Simulation summary

Within HSE06 + spin-orbit coupling, the Ge0.71875Si0.28125–Ge0.1875Si0.8125 heterointerface, coherently strained to (001)-oriented Si0.75Ge0.25 is found to have a conduction band step from Ge0.71875Si0.28125 to Ge0.1875Si0.8125 of -0.272 eV, a valence band step from Ge0.1875Si0.8125 to Ge0.71875Si0.28125 of 0.528 eV, a calculated band gap of Ge0.71875Si0.28125 of 0.750 eV and a calculated band gap of Ge0.1875Si0.8125 of 1.007 eV.
Within HSE06 + spin-orbit coupling, ZnSe0.0625Te0.9375/Hg0.25Mg0.75Se on CdSe(001) is found to have a conduction band step from ZnSe0.0625Te0.9375 to Hg0.25Mg0.75Se of -0.851 eV, a valence band step from Hg0.25Mg0.75Se to ZnSe0.0625Te0.9375 of 1.081 eV, a calculated band gap of ZnSe0.0625Te0.9375 of 1.858 eV and a calculated band gap of Hg0.25Mg0.75Se of 2.088 eV.